Computed values

At the DFT-r2SCAN level, SrAg2Te2 (C2/c) shows a mh* (harmonic average over directions) of 0.463 m0. According to DFT (LDA), Hf3S3Se2Te (R3) has a mh* (harmonic average over directions) of 0.247 m0. According to r²SCAN+D3(BJ), Ca2AlNbO6 (P21/c) (remark: doubtful) has a mh* (harmonic average over directions) of 3.698 m0. At the DFT-r2SCAN level, K2In2IBr5 (P1) shows a mh* (harmonic average over directions) of 0.892 m0 and an excess enthalpy over a mechanical mixture of R3 KInI3 and R3 KInBr3 of 4.439 meV per atom. According to DFT-r2SCAN, KLi2LuSb2 (P-3m1) has a mh* (harmonic average over directions) of 0.429 m0. At the DFT-PBEsol level, RbKCaH4 (I4mm) (remark: doubtful) shows a mh* (harmonic average over directions) of 1.898 m0. According to DFT (LDA), Sc2GaAlO6 (R-3) has a mh* (harmonic average over directions) of 1.165 m0. At the r²SCAN+D3(BJ)-ATM level, Ba5SrS4O2 (C2/m) shows a mh* (harmonic average over directions) of 0.697 m0. At the DFT (LDA) level, CsNaZnS2 (C2/c) shows a mh* (harmonic average over directions) of 0.752 m0. According to DFT (LDA), Mg2CdZnTe4 (Cm) has a mh* (harmonic average over directions) of 0.330 m0. According to DFT-r2SCAN, Mg3Zn5O8 (Pm) has a mh* (harmonic average over directions) of 0.854 m0. According to DFT-r2SCAN, Cd4S2TeSe (I-4) has a mh* (harmonic average over directions) of 0.298 m0, an arithmetic mean of the Voigt and Reuss shear moduli of 15.73 GPa, a polycrystalline Young's modulus (Hill) of 42.94 GPa, an excess enthalpy over a mechanical mixture of I-42d Cd2SSe and I-42d Cd2STe of 4.721 meV per atom, a Poisson's ratio (Hill) of 0.365 and an aggregate compressional wave velocity VP of 3.754 km/s. At the DFT-PBEsol level, MgHgZn2Se4 (Cm) shows a mh* (harmonic average over directions) of 0.277 m0, an arithmetic mean of the Voigt and Reuss shear moduli of 19.29 GPa, a polycrystalline Young's modulus (Hill) of 51.82 GPa, a Poisson's ratio (Hill) of 0.343, an aggregate compressional wave velocity VP of 3.792 km/s and an isotropic aggregate VS of 1.852 km/s. According to DFT-r2SCAN, NaLi3Au4Br8 (R-3m) (remark: doubtful) has a mh* (harmonic average over directions) of 1.486 m0. According to mTASK, CsNa2TaSeS3 (Cm) has a mh* (harmonic average over directions) of 1.727 m0. At the DFT-r2SCAN level, Fe2Si8As3P5 (P1) shows a mh* (harmonic average over directions) of 1.935 m0 and an excess enthalpy over a mechanical mixture of P1 FeSi4P4 and P1 FeSi4As4 of 10.42 meV per atom. According to DFT-r2SCAN, BaSrMg4Ti4O14 (Cm) (remark: doubtful) has a mh* (harmonic average over directions) of 2.003 m0. According to DFT-r2SCAN, Pb2Si5Ge3O18 (Pm) (remark: doubtful) has a mh* (harmonic average over directions) of 2.861 m0. At the MVS level, Ba2SiSe3S2 (Cm) shows a mh* (harmonic average over directions) of 0.664 m0. According to DFT (LDA), Sn3PtS8 (P-3m1) has a mh* (harmonic average over directions) of 0.516 m0. At the rVV10 level, a two-dimensional crystal of AsS2 (C2) (2L) shows a mh* (harmonic average over directions) of 0.423 m0. According to v2-sregTM, Be2ZnHgS4 (Pm) has a mh* (harmonic average over directions) of 0.894 m0. According to DFT (LDA), BiSbS2I2 (Pmn21) has a mh* (harmonic average over directions) of 0.632 m0. At the r²SCAN+SOC level, KCuTe (P-6m2) shows a mh* (harmonic average over directions) of 0.248 m0. At the DFT-r2SCAN level, AcLaS4 (Cm) shows a mh* (harmonic average over directions) of 0.715 m0. At the r²SCAN+D3(BJ)-ATM level, a two-dimensional crystal of HfPt2S6 (R-3) (3L) shows a mh* (harmonic average over directions) of 0.892 m0. At the DFT-PBEsol level, InAl3P2SbAs (Cm) shows a mh* (harmonic average over directions) of 0.224 m0, an arithmetic mean of the Voigt and Reuss shear moduli of 35.50 GPa, a polycrystalline Young's modulus (Hill) of 90.75 GPa, a Γ-point frequency of the computational cell's topmost phonon branch of 417.1 cm^-1, an excess enthalpy over a mechanical mixture of Cm InAl3P2As2 and Cm InAl3P2Sb2 of -1.174 meV per atom and a Poisson's ratio (Hill) of 0.278. At the rMS-RPBEl level, ZrSnS3Se (Pmn21) (remark: doubtful) shows a mh* (harmonic average over directions) of 0.491 m0. According to DFT-PBEsol, Sn2Ge3SeTe4 (R3m) (remark: doubtful) has a mh* (harmonic average over directions) of 0.087 m0. According to DFT (LDA), In2ZrF6 (C2/m) has a mh* (harmonic average over directions) of 0.996 m0. According to rVV10, Sn2WMo2S10 (Cm) (remark: doubtful) has a mh* (harmonic average over directions) of 0.359 m0. According to rVV10, a sheet of KSnFBr2 (P21/m) (1 layer) has a mh* (harmonic average over directions) of 1.115 m0.